DFT results

Compound & Symmetry & Case & Functional & Result \\
\hline
hexagonal ordered Ta$_{0.5}$Nb$_{0.5}$WP$_2$ & P$\bar{6}$m2 & - & mBEEF & mean density of states in a window of roughly ±0.2 eV centred on E$_F$ 0.415 states/eV per atom \\
tetragonal W-Pt compound W$_2$Pt & I4/mcm & - & WC & mean density of states in a window of roughly ±0.2 eV centred on E$_F$ 0.634 states/eV per atom \\
trigonal TaVN (tantalum vanadium nitride) & P$\bar{3}$m1 & on the lattice of TaNbN & DFT-HSE06 & mean density of states in a window of roughly ±0.2 eV centred on E$_F$ 0.468 states/eV per atom \\
tetragonal ordered Hf$_{1.5}$Zr$_{0.5}$Sn & P$\bar{4}$m2 & -0.5% biaxial strain in the (001) plane & DFT-r2SCAN & mean density of states in a window of roughly ±0.2 eV centred on E$_F$ 0.653 states/eV per atom; strain energy E$_s$ 0.530 meV per atom; mean in-plane stress (negative in compression) -0.761 GPa \\
tetragonal Hf-Ir compound HfIr & P4/mmm & on the lattice of NbIr & DFT-PBEsol & mean density of states in a window of roughly ±0.2 eV centred on E$_F$ 0.794 states/eV per atom; average Fermi velocity 6.420 10⁵ m/s \\
rhombohedral La-Co-Al compound LaCo$_2$Al & R$\bar{3}$m & - & mBEEF & mean density of states in a window of roughly ±0.2 eV centred on E$_F$ 0.656 states/eV per atom; average Fermi velocity 3.683 10⁵ m/s; spin polarization P close to the Fermi level -1.69 %; largest atomic spin magnetic moment 1.532 μB \\
rhombohedral Ir-Pt-Rh compound IrPt$_3$Rh$_4$ & R$\bar{3}$m & at 1.5 GPa & DFT-HSE06 & mean density of states in a window of roughly ±0.2 eV centred on E$_F$ 1.134 states/eV per atom \\
orthorhombic Ni-Ag compound NiAg$_5$ & Cmmm & +1.5% biaxial strain in the (001) plane, other dimensions held & r2SCAN+SOC & mean density of states in a window of roughly ±0.2 eV centred on E$_F$ 0.365 states/eV per atom \\
ZrW2Mo2C5 & P3m1 & - & OFR2 & mean density of states in a window of roughly ±0.2 eV centred on E$_F$ 0.383 states/eV per atom \\
TaSi & I41/amd & on the lattice of TaAl & DFT-HSE06 & mean density of states in a window of roughly ±0.2 eV centred on E$_F$ 0.535 states/eV per atom; average Fermi velocity 5.835 10⁵ m/s \\
orthorhombic Mg-Ru-Sn compound MgRuSn & Pmmm & - & DFT (LDA) & mean density of states in a window of roughly ±0.2 eV centred on E$_F$ 0.457 states/eV per atom; average Fermi velocity 6.591 10⁵ m/s; arithmetic mean of the Voigt and Reuss shear moduli 57.07 GPa; E$_{Hill}$ 145.6 GPa; Hill-averaged Poisson ratio 0.276; longitudinal sound velocity v$_l$ (polycrystalline) 5.199 km/s \\
tetragonal La$_2$Pd$_2$PBiO$_2$ & P4mm & - & AM05 & mean density of states in a window of roughly ±0.2 eV centred on E$_F$ 0.483 states/eV per atom \\
Pt2AgZn & P4/mmm & at 6 GPa & r2SCAN+rVV10 & mean density of states in a window of roughly ±0.2 eV centred on E$_F$ 0.293 states/eV per atom \\
orthorhombic Rh-Al compound Rh$_3$Al$_5$ & Fmm2 & - & rVV10 & mean density of states in a window of roughly ±0.2 eV centred on E$_F$ 0.410 states/eV per atom \\
tetragonal Ta-V-Nb-Ru compound TaVNbRu & P4mm & - & DFT-r2SCAN & mean density of states in a window of roughly ±0.2 eV centred on E$_F$ 0.601 states/eV per atom; average Fermi velocity 4.357 10⁵ m/s \\
hexagonal Lu$_4$SnN$_2$S & P$\bar{6}$m2 & on the lattice of Sc4SnN2S & vdW-DF2 & mean density of states in a window of roughly ±0.2 eV centred on E$_F$ 0.267 states/eV per atom \\
trigonal ordered GeS$_{0.5}$Se$_{0.5}$Te & P3m1 & - & HSEsol & mean density of states in a window of roughly ±0.2 eV centred on E$_F$ 0.587 states/eV per atom \\
orthorhombic Ni-Cu-In compound Ni$_2$CuIn$_3$ & Cmmm & - & r2SCAN+rVV10 & mean density of states in a window of roughly ±0.2 eV centred on E$_F$ 0.417 states/eV per atom \\
orthorhombic Ca$_2$CuO$_3$ (calcium copper oxide) & Immm & - & mBEEF & mean density of states in a window of roughly ±0.2 eV centred on E$_F$ 0.115 states/eV per atom \\
cubic Nb-Al compound NbAl & Fd$\bar{3}$m & - & r2SCAN+SOC & mean density of states in a window of roughly ±0.2 eV centred on E$_F$ 0.671 states/eV per atom \\
monoclinic MnSnS$_4$ (manganese tin sulfide) & P2/m & - & rVV10 & mean density of states in a window of roughly ±0.2 eV centred on E$_F$ 0.174 states/eV per atom; spin polarization P close to the Fermi level -17.08 %; arithmetic mean of the Voigt and Reuss shear moduli 22.22 GPa; E$_{Hill}$ 56.69 GPa; largest atomic spin magnetic moment 2.836 μB; Hill-averaged Poisson ratio 0.275 \\
tetragonal Ni-Cu-In compound NiCuIn$_4$ & P4/mmm & on the lattice of NiAuIn4 & DFT-HSE06 & mean density of states in a window of roughly ±0.2 eV centred on E$_F$ 0.328 states/eV per atom \\
RhCuTe4 & P2/m & -1.6% uniaxial strain along [100] & MS-B86bl & mean density of states in a window of roughly ±0.2 eV centred on E$_F$ 0.344 states/eV per atom \\
PdAuAgIn & Pmmm & on the lattice of PdAuCuIn & WC & mean density of states in a window of roughly ±0.2 eV centred on E$_F$ 0.384 states/eV per atom; average Fermi velocity 7.581 10⁵ m/s \\